With ωB97X-D3(BJ), we obtain for the complex of WBr4Cl with Al(CH3)2Br formed when WBr5 and Al(CH3)2Cl exchange ligands in the gas phase (spin-1/2 state) an Al–Br distance (bond formed in the reaction) of 2.45 angstrom and a MBO(Al–Br) for the bond formed during the reaction of 0.58.